DFT results

- amorphous InGaZnO4 (cooled at 3 K/ps), O atom (bonded to 3 In and 1 Zn at 1.97 to 2.29 Å), defect-free, quenched sample 1: r²SCAN with semicore states (remark: such values missed their lab check; a learned potential made the glass) ¹⁷O NMR quadrupolar coupling parameter C_Q 1.62 MHz